Task: estimate the harmonic transition-state theory on RPBE//rev-vdW-DF2 result for the reaction CH3CH2I* → CH3CHI* + H* on Ir(111) precovered with 1.9 (MeCp) per nm² (1.61 nm² cell) (remark: the barrier may be too high, as the path starts above the reactants' lowest state).
Answer: log10 of the backward rate constant in s⁻¹ (300 °C, per site at unit coverages) 3.7